Simulation summary

An H on metal at interstitial H (charge -1) in a-InGaZnO4 at a low density of 5.53 g/cm³ was studied in r2SCAN (remark: such values missed their lab check, which had only other elements; a learned potential made the glass; some sites include a lasting rearrangement of the glass; most sites probably have a lower form), where its size of the quadrupole coupling C_Q of ²H (mean over the 6 sites where it's bonded to 2 In) equals 0.042 MHz, its size of the quadrupole coupling C_Q of ²H (mean over the 6 sites where it's bonded to 1 In and 1 Zn) equals 0.054 MHz and its size of the quadrupole coupling C_Q of ²H (mean over the 5 sites where it's bonded to 2 Zn) equals 0.058 MHz.
A hydroxyl's H at interstitial H (charge -1; with two electrons trapped on metals) in a-InGaO (In:Ga = 1:5) was studied in LAK on r2SCAN geometries (remark: such values missed their lab check, which had only other elements; a learned potential made the glass; some sites include a lasting rearrangement of the glass; most sites are probably less stable than at charge +1), where its size of the quadrupole coupling C_Q of ²H (mean over 8 sites) equals 0.231 MHz, its size of the quadrupole coupling C_Q of ²H (lowest of 8 sites) equals 0.150 MHz, its size of the quadrupole coupling C_Q of ²H (highest of 8 sites) equals 0.304 MHz and its scatter (1σ) of the size of the quadrupole coupling C_Q of ²H (over 8 sites) equals 0.051 MHz.